Computed values

(11-20)-oriented rhombohedral SnGeSeTe surface in R3m, 6.3 Å thin film | PET-MAD-S 1.6 (machine-learned potential) | surface energy 0.42 J m-2
LiMg2 in P-3m1, (10-10) surface, 5.5 Å film | PBE (remark: doubtful: it includes the strain energy of another functional's geometry) | surface energy 0.69 J m-2
AuTlSe2 in I-4m2, (100) surface, 5.5 Å film | r2SCAN (remark: doubtful: the cells may differ in a second way, such as a distortion that only some of them made, so their differences needn't come from the stated change) | surface energy 0.14 J m-2
(100)-oriented MnP-type RhGe surface, 5.7 Å thin film | PBE | surface energy 1.87 J m-2
CdZnSe2 in R3m, (11-20) surface, 6.3 Å film | PBE | surface energy 0.29 J m-2
(11-20)-oriented trigonal B3P2Sb surface in P3m1, 5.1 Å thin film | PBE | surface energy 1.25 J m-2
(11-20)-oriented α-GeTe surface, 6.3 Å thin film | LDA (remark: doubtful: it includes the strain energy of another functional's geometry) | surface energy 0.54 J m-2
AlFe in Pm-3m, (110) surface, 10.1 Å film | LDA (remark: doubtful: it includes the strain energy of another functional's geometry) | surface energy 2.56 J m-2